Relaxed structures from a DFT study of Si on S's site in free-standing monolayer 1T-ZrS2

They can include metastable forms and reference structures, such as a clean host or a free molecule. Learned potentials proposed many of the starting structures, and made any amorphous part.

A slab (S71SiZr36, charge -2), relaxed in rev-vdW-DF2:
108
Lattice="21.9866 0 0 -10.9933 19.041 0 0 0 19" pbc="T T F"
S 5.486 1.038 7.948
S 9.157 1.042 7.925
S 12.829 1.042 7.926
S 3.64 4.217 7.933
S 7.323 4.22 7.904
S 10.994 4.218 7.897
S 14.664 4.219 7.906
S 18.347 4.217 7.936
S -1.811 7.406 7.949
S 1.81 7.406 7.949
S 5.483 7.406 7.904
S 9.156 7.402 7.878
S 12.831 7.401 7.878
S 16.503 7.405 7.905
S -3.649 10.583 7.924
S 0 10.579 7.944
S 3.649 10.583 7.924
S 7.318 10.585 7.897
S 10.993 10.584 7.877
S 14.669 10.585 7.896
S -5.485 13.763 7.924
S -1.83 13.754 7.936
S 1.83 13.754 7.937
S 5.484 13.764 7.925
S 9.154 13.763 7.904
S 12.832 13.763 7.904
S -7.317 16.944 7.949
S -3.664 16.925 7.944
S 0 16.922 7.937
S 3.664 16.925 7.946
S 7.317 16.944 7.95
S 10.993 16.953 7.934
S 1.846 1.049 8.009
S 16.499 1.038 7.95
S 20.139 1.05 8.01
S -0.001 4.249 8.009
Zr 7.313 6.337 9.333
Zr 10.993 6.34 9.324
Zr 14.674 6.338 9.334
Zr 9.156 9.523 9.325
Zr 12.831 9.525 9.323
Zr 10.993 12.713 9.333
Zr 7.313 0.01 9.404
Zr 10.993 0.007 9.389
Zr 14.674 0.01 9.406
Zr 5.434 3.169 9.363
Zr 9.14 3.171 9.356
Zr 12.844 3.171 9.357
Zr 16.549 3.171 9.365
Zr -3.631 6.295 9.364
Zr 3.633 6.296 9.363
Zr -5.484 9.504 9.356
Zr -1.833 9.501 9.404
Zr 1.833 9.502 9.404
Zr 5.485 9.506 9.356
Zr -7.336 12.713 9.356
Zr -3.671 12.691 9.388
Zr -0.001 12.687 9.392
Zr 3.67 12.691 9.389
Zr 7.337 12.713 9.356
Zr -9.191 15.922 9.362
Zr -5.514 15.876 9.404
Zr -1.839 15.871 9.392
Zr 1.837 15.871 9.394
Zr 5.513 15.876 9.405
Zr 9.188 15.923 9.364
Zr 3.632 0.018 9.453
Zr 18.355 0.02 9.455
Zr 0 0.08 9.529
Zr -1.765 3.135 9.53
Zr 1.763 3.135 9.527
Zr 0.002 6.311 9.454
S 7.343 2.128 10.827
S 10.993 2.128 10.816
S 14.643 2.129 10.829
S 5.508 5.296 10.815
S 9.164 5.301 10.793
S 12.822 5.301 10.793
S 16.478 5.296 10.817
S -3.683 8.47 10.828
S 3.682 8.469 10.827
S 7.34 8.46 10.792
S 10.993 8.463 10.776
S 14.646 8.46 10.793
S -5.508 11.63 10.815
S -1.837 11.644 10.844
S 1.836 11.644 10.845
S 5.507 11.63 10.816
S 9.169 11.628 10.793
S 12.817 11.627 10.792
S -7.332 14.79 10.827
S -3.66 14.802 10.844
S -0.001 14.809 10.844
S 3.659 14.802 10.846
S 7.332 14.79 10.828
S 10.994 14.796 10.816
S -1.824 17.983 10.845
S 1.823 17.983 10.846
S 3.734 2.103 10.908
S 18.253 2.103 10.91
S -1.856 5.356 10.909
S 1.856 5.355 10.908
S 0 8.497 10.869
S -9.116 17.93 10.908
S 9.116 17.929 10.909
S -5.468 17.966 10.869
S 5.467 17.966 10.871
Si 0.001 2.116 11.123
